{"compound": "ordered Sn0.25Si0.25Ge0.5", "space_group": "Pm, no. 6", "system": "Sb_Ge center (site 4 of 6), 16.7% Sb doping", "method": "PBE", "density of states within about 0.4 eV of the Fermi level [states/eV per atom]": 0.255}
{"compound": "ZnCuSn6O8", "space_group": "I4mm, no. 107", "method": "r2SCAN+rVV10", "density of states within about 0.4 eV of the Fermi level [states/eV per atom]": 0.073, "spin polarisation near the Fermi level [%]": -32.82, "largest spin moment on one atom [μB]": 0.578}
{"compound": "Si2CGe", "space_group": "R3m, no. 160", "system": "v_Ge⁰ center, cell size N_atoms = 28", "method": "r2SCAN", "density of states within about 0.4 eV of the Fermi level [states/eV per atom]": 0.131}
{"compound": "Nb2Se3Te", "space_group": "P3m1", "system": "under +1% of biaxial strain in the (0001) plane", "method": "r2SCAN", "remark": "doubtful", "density of states within about 0.4 eV of the Fermi level [states/eV per atom]": 0.708}
{"compound": "Li2MgPb", "space_group": "Fm-3m, no. 225", "method": "r2SCAN", "remark": "doubtful", "density of states within about 0.4 eV of the Fermi level [states/eV per atom]": 0.194}
{"compound": "PdNiGe", "space_group": "Pmn21, no. 31", "system": "v_Pd⁰ center (site 2 of 2), cell size N_atoms = 24", "method": "LDA", "density of states within about 0.4 eV of the Fermi level [states/eV per atom]": 0.438}
{"compound": "C5Si7", "space_group": "P3m1", "method": "AM05", "density of states within about 0.4 eV of the Fermi level [states/eV per atom]": 0.181}
{"compound": "NbMoS2Se2", "space_group": "P-6m2, no. 187", "method": "r2SCAN+rVV10", "remark": "doubtful", "density of states within about 0.4 eV of the Fermi level [states/eV per atom]": 0.406}
{"compound": "L12 AlCu3", "system": "Sn_Cu center, on 1 of 24 sublattice sites", "method": "PBEsol", "density of states within about 0.4 eV of the Fermi level [states/eV per atom]": 0.280}
{"compound": "ZrVS4", "space_group": "P2/m", "method": "PBE", "density of states within about 0.4 eV of the Fermi level [states/eV per atom]": 0.488, "spin polarisation near the Fermi level [%]": 72.31, "largest spin moment on one atom [μB]": 1.258}
{"compound": "RuCoPt3Al5", "space_group": "Amm2, no. 38", "method": "PBEsol", "density of states within about 0.4 eV of the Fermi level [states/eV per atom]": 0.415, "spin polarisation near the Fermi level [%]": 2.98, "largest spin moment on one atom [μB]": 0.205}
{"compound": "β-molybdenum monoboride", "space_group": "Cmcm, no. 63", "system": "v_B⁰ center, cell size N_atoms = 28", "method": "LDA", "density of states within about 0.4 eV of the Fermi level [states/eV per atom]": 0.425}
{"compound": "TaSnSe4", "space_group": "P-3m1, no. 164", "system": "v_Se⁰ center (next to 3 Ta), cell size N_atoms = 24", "method": "optB88-vdW", "density of states within about 0.4 eV of the Fermi level [states/eV per atom]": 0.287}
{"compound": "OsFeNi2B4", "space_group": "Pm, no. 6", "method": "PBE", "density of states within about 0.4 eV of the Fermi level [states/eV per atom]": 0.429}
{"compound": "SnSi4C3Ge2", "space_group": "P3m1, no. 156", "system": "Ga_Si center (site 4 of 4), 25% Ga doping", "method": "r2SCAN+D3(BJ)", "density of states within about 0.4 eV of the Fermi level [states/eV per atom]": 0.133}
{"compound": "NaCl-type indium monophosphide", "method": "RPBE", "remark": "doubtful", "density of states within about 0.4 eV of the Fermi level [states/eV per atom]": 0.475}
{"compound": "TiWGe2Si2", "space_group": "F222, no. 22", "system": "vanadium dopant on a titanium site, 25% V doping", "method": "optB88-vdW", "density of states within about 0.4 eV of the Fermi level [states/eV per atom]": 0.413}
{"compound": "SrCaSi4", "space_group": "P2/c", "method": "SCAN", "remark": "doubtful", "density of states within about 0.4 eV of the Fermi level [states/eV per atom]": 0.261}
{"compound": "LiCu2P2", "space_group": "I4/mmm", "system": "neutral P-on-Li antisite, 25-atom cell", "method": "vdW-DF-C09", "density of states within about 0.4 eV of the Fermi level [states/eV per atom]": 0.251}
{"compound": "ordered Ba0.5Sr0.5NbO3", "space_group": "Cmmm, no. 65", "system": "v_O⁰ center (site 2 of 2), cell size N_atoms = 30", "method": "revTPSS", "density of states within about 0.4 eV of the Fermi level [states/eV per atom]": 0.306}
{"compound": "HfRuP", "space_group": "P31m, no. 157", "method": "AM05", "density of states within about 0.4 eV of the Fermi level [states/eV per atom]": 0.498}
{"compound": "TaSi", "space_group": "Cmmm, no. 65", "method": "PW91", "density of states within about 0.4 eV of the Fermi level [states/eV per atom]": 0.431}
{"compound": "ScNi2", "space_group": "Fd-3m", "system": "Ag substituting for Ni, 1 in 16", "method": "PBE", "density of states within about 0.4 eV of the Fermi level [states/eV per atom]": 0.819}
{"compound": "Pt3In7", "space_group": "Im-3m, no. 229", "method": "PBE", "remark": "doubtful", "density of states within about 0.4 eV of the Fermi level [states/eV per atom]": 0.273}
{"compound": "HfNbSnS6", "space_group": "P3m1, no. 156", "system": "Ti_Hf center, on 1 of 4 sublattice sites", "method": "PBE+D3(BJ)", "density of states within about 0.4 eV of the Fermi level [states/eV per atom]": 0.262}
{"compound": "eta-AuSn4", "space_group": "Ccce, no. 68", "method": "PBE+D3", "density of states within about 0.4 eV of the Fermi level [states/eV per atom]": 0.416}
{"compound": "D022 zirconium trialuminide", "space_group": "I4/mmm, no. 139", "method": "LDA", "density of states within about 0.4 eV of the Fermi level [states/eV per atom]": 0.358}
{"compound": "Hf2Zr2TiAlN6", "space_group": "C2, no. 5", "method": "PBE", "density of states within about 0.4 eV of the Fermi level [states/eV per atom]": 0.269}
{"compound": "TaMoSSe3", "space_group": "P3m1", "system": "neutral Se-on-S antisite, 24-atom cell", "method": "PBE+rVV10L", "density of states within about 0.4 eV of the Fermi level [states/eV per atom]": 0.360}
{"compound": "TaW2MoS8", "space_group": "P-6m2, no. 187", "method": "GFN1-xTB (tight binding)", "density of states within about 0.4 eV of the Fermi level [states/eV per atom]": 0.231}
{"compound": "RuCuAl2", "space_group": "P4/mmm, no. 123", "system": "Sn_Al center, on 1 of 16 sublattice sites", "method": "PBEsol", "density of states within about 0.4 eV of the Fermi level [states/eV per atom]": 0.302}
{"compound": "Ga2AlN2As", "space_group": "P3m1, no. 156", "system": "Sn_Al center, on 1 of 4 sublattice sites", "method": "PBE", "density of states within about 0.4 eV of the Fermi level [states/eV per atom]": 0.174}